Computed values

Formula, Space group, System, Theory, Remark, Result
vitreous Ta3N5, -, "reaction Ta-N + HBr → Ta-Br + H-N of one molecule with one Ta-N bond, one representative bond, d(Ta–N) = 2.18 Å, forming ∠Ta–N–Ta = 92° and 95°, attacked Ta bound to 6 N, leaving N to 3 Ta", r²SCAN+rVV10, this method missed its lab check on reaction energies; a learned potential made the glass; other bonds change too; the search is unsure in glasses with a metal; the molecule falls apart with no barrier; the attacked bond doesn't fully break; the energy may include a settling of the glass, "reaction free energy (25 °C, 1 bar of each gas) 2.81 eV; reaction free energy (400 °C, 1 bar of each gas) 3.48 eV; reaction free energy (900 °C, 1 bar of each gas) 4.34 eV"
"Si(100)-(2×1), with one H on each dimer atom", -, "reaction Si-H* + Ni(acac)2 → Si-Ni(acac)* + Hacac (ligand exchange on a hydrogen-ended surface), 1.18 nm² cell", HSE06-D3(BJ)//r²SCAN+rVV10 with a ωB97M-V cluster correction, not checked against measurements; a structure isn't fully relaxed; crowded by its periodic images; its electronic state is in doubt, ΔETS with reactants at infinite separation as reference 0.82 eV
monoclinic ZrO2, "P2_1/c, monoclinic", "Ag-on-Zr substitution (Ag_{Zr}), net magnetization 0 μB (q = -1), 1 μB (q = -2)", DD-r²SCAN, the host also self-traps holes; such values missed their lab check, PL band width W(0 K) for hole capture by the -2 state 0.50 eV
AlN, -, "Pd-on-Al substitution (Pd_{Al}), defect charge -3, concentration 1e20 cm⁻³, carrier-phonon scattering not included", r²SCAN + T-matrix and Boltzmann transport, this method missed its lab check on dopants that give free carriers; the defect's scattering is probably a little low, ⟨τph-def⁻¹⟩ at 2 THz 220 ns⁻¹; ⟨τph-def⁻¹⟩ at 3 THz 65 ns⁻¹; ⟨τph-def⁻¹⟩ at 4 THz 86 ns⁻¹; ⟨τph-def⁻¹⟩ at 6 THz 160 ns⁻¹; ⟨τph-def⁻¹⟩ at 8 THz 200 ns⁻¹; ⟨τph-def⁻¹⟩ at 12 THz 190 ns⁻¹
wurtzite AlN(0001) capacitor with short-circuited Pt(111) electrodes, -, "8 cation planes thick, fcc Pt strained to fit the film, abrupt single-domain model, with 1 N added for each outermost cation at its top interface, polarized away from the top interface", RPBE on r²SCAN+rVV10 geometries, not checked against measurements; an electrode reconstructed; an electrode reconstructed in the reference capacitor; includes any change in the interface's reconstruction, "nitridation energy of the stoichiometric interface (relative to N2 at 0 K, uncorrected) 1.37 eV per N added"
"a-Si2N2O carrying 1.7 NH2, 3.4 OH and 3.4 NH groups per square nanometre", -, "B atom (bonded to 3 Cl, and to O of the surface) of intact adsorbed BCl3, surface coverage 0.85 nm⁻²", r²SCAN+rVV10, "one small patch, and a learned potential made the glass; the surface is metastable, as it has a lower form; a bond of the surface opens", shortest B–Cl bond 1.85 angstrom; longest B–Cl bond length 1.95 angstrom; B–O(surf) bond length 1.40 angstrom; vertical distance above the highest heavy atom of the adsorbate-free surface 0.3 angstrom
"Si0.5Ge0.5(100)-(2×1), with one H on each dimer atom", -, "etch step (*Ge)(*Si)(*SiH)Ge(OH) + H2O(g) + H2O(g) → (*Si)(*SiH)Ge(OH)2 + *GeH + H2O(g) (H2O breaking the Ge-Ge back bond, with a second H2O as the proton's relay), at the Ge that starts bonded to O at 1.81, Si at 2.40, Si at 2.47 and Ge at 2.45 Å, whose 2.45 Å bond breaks, 1.22 nm² cell", HSE06-D3(BJ)//r²SCAN+rVV10 with a ωB97M-V cluster correction, r2SCAN+rVV10 missed its lab check on barriers; one random arrangement of the alloy, forward barrier from the adsorbed state 2.31 eV; saddle-point energy relative to the separated-reactant asymptote 1.40 eV; reverse barrier from the adsorbed products 1.29 eV
ZrO2 in the polar orthorhombic (Pca2₁) phase with anion-site N (3.12%) and compensating vacancies on 1.56% of the O sites, -, "(001) film, biaxial strain of 0%, Zr32O61N2 cell, uniform switching in which the structure passes through the tetragonal phase", r²SCAN+rVV10, this method missed its lab check; real films switch at far lower fields, "forward intrinsic coercive field (maximum-slope estimate from the switching path) 9.2 MV/cm; homogeneous-switching coercive field from the path's steepest slope, backward 6.5 MV/cm"